First-principles data

1. AgLaNiSi2(100) surface (P4/nmm), 6.3 Å thick layer: r²SCAN E_surf 1.47 J/m^2
2. Al2WO6 (P-31m), (11-20) surface, 9.5 Å film: HSE06 E_surf 1.25 J/m^2